crystal, symmetry, case, functional, result
NiCoTiSi₆, "P3m1, #156", -2% strain applied along the [11̄00] axis, SevenNet-0 (machine-learned potential), strain energy per atom 1.547 meV per atom; uniaxial stress (tension positive) -1.727 GPa
α-Si₃N₄, "P31c, #159", under +1.8% shear between [0001] and [11̄00], SevenNet-0 (machine-learned potential), strain energy per atom 1.248 meV per atom; τ_shear 2.081 GPa
ZnMg₃O₄, "Cmmm, #65", "+1.5% [100] uniaxial strain, lateral dimensions fixed", rigid-ion Morse (force field), strain energy per atom 2.001 meV per atom; uniaxial stress (tension positive) 4.465 GPa
Bi₂NiFe, "Cmmm, #65", +1.2% strain applied along the [100] axis, MACE-MPA-0 (machine-learned potential), strain energy per atom 0.571 meV per atom; uniaxial stress (tension positive) 0.729 GPa
Ga₂In₄PAs₅, "C2, #5", +0.75% equibiaxial strain in (001), PBEsol, strain energy per atom 0.686 meV per atom; average in-plane stress (tensile positive) 0.610 GPa
GeSi₂O₆, "C2, #5", +2.4% equibiaxial strain in (001), SevenNet-l3i5 (machine-learned potential), strain energy per atom 3.492 meV per atom; average in-plane stress (tensile positive) 1.657 GPa
AgNO₃, "R3c, #161", "+2% [0001] uniaxial strain, lateral dimensions fixed", PBEsol, strain energy per atom 0.269 meV per atom; uniaxial stress (tension positive) 0.831 GPa
ZnBeO₂, "Pmn2₁, #31", -1% equibiaxial strain in (001), SevenNet-l3i5 (machine-learned potential), strain energy per atom 1.890 meV per atom; average in-plane stress (tensile positive) -3.287 GPa
SnCs₂I₆ double perovskite, -, -0.5% equibiaxial strain in (110), PBE+D3, strain energy per atom 0.173 meV per atom; average in-plane stress (tensile positive) -0.123 GPa
SrPbTi2O6, I4mm, -1.5% uniaxial strain along [100], PBE, strain energy per atom 0.282 meV per atom; uniaxial stress (tension positive) -1.104 GPa
CdZn6Se3Te4, R3m, +1% biaxial strain in the (0001) plane, r²SCAN, strain energy per atom 1.597 meV per atom; average in-plane stress (tensile positive) 1.024 GPa
GaInSc₂O₆, "Cm, #8", +0.75% strain applied along the [010] axis, MACE-MPA-0 (machine-learned potential), strain energy per atom 0.356 meV per atom; uniaxial stress (tension positive) 1.240 GPa